WMo₂Ta in P4/mmm; v2-sregTM; DOS within ~0.2 eV of EF: 0.458 states/eV per atom; Fermi velocity averaged over the Fermi surface: 7.159 10⁵ m/s
ordered NbW₀.₅Mo₀.₅ in P4/mmm; PBEsol; DOS within ~0.2 eV of EF: 0.591 states/eV per atom; Fermi velocity averaged over the Fermi surface: 7.491 10⁵ m/s; Voigt–Reuss–Hill shear modulus: 86.22 GPa; Hill-averaged Young's modulus: 231.1 GPa; C11: 409.6 GPa; C12: 158.1 GPa
MoPt₃Al₂ in P4/mmm; LDA; DOS within ~0.2 eV of EF: 0.489 states/eV per atom
Mo₄C₃ in R3m; HSE06; DOS within ~0.2 eV of EF: 0.379 states/eV per atom
LaAg₂Al₃ in P6/mmm; HSE06; DOS within ~0.2 eV of EF: 0.255 states/eV per atom; Voigt–Reuss–Hill shear modulus: 52.85 GPa; Hill-averaged Young's modulus: 131.4 GPa; C11: 147.0 GPa; C12: 55.14 GPa; C13: 48.69 GPa
Zr3MoRu2 in P4/mmm; LDA; DOS within ~0.2 eV of EF: 0.694 states/eV per atom
ordered SrNiRuSi₁.₅Ge₀.₅ in C2, biaxially strained by -1.5% in the (001) plane; HSE06; DOS within ~0.2 eV of EF: 0.241 states/eV per atom; strain energy per atom: 4.981 meV per atom; direction-averaged in-plane stress σip (positive for tension): -3.191 GPa
MnP-type PtGe in Pnma, biaxially strained by -1.5% in the (100) plane; HSE12s+SOC; DOS within ~0.2 eV of EF: 0.202 states/eV per atom; strain energy per atom: 5.790 meV per atom; direction-averaged in-plane stress σip (positive for tension): -3.681 GPa
CuSnPTe in R3m; r2SCAN; DOS within ~0.2 eV of EF: 0.209 states/eV per atom; Fermi velocity averaged over the Fermi surface: 4.075 10⁵ m/s
Nb4Mo3Pt in Pmmm, +1.5% biaxial strain in the (001) plane; r2SCAN+SOC; DOS within ~0.2 eV of EF: 0.655 states/eV per atom; strain energy per atom: 7.148 meV per atom; direction-averaged in-plane stress σip (positive for tension): 4.488 GPa
LaPdIn₂Si in Imm2; r2SCAN+SOC; DOS within ~0.2 eV of EF: 0.246 states/eV per atom
VWCu₂ in Cmmm, same cell size and shape as VWIr₂; HSE06; DOS within ~0.2 eV of EF: 0.731 states/eV per atom; Fermi velocity averaged over the Fermi surface: 3.558 10⁵ m/s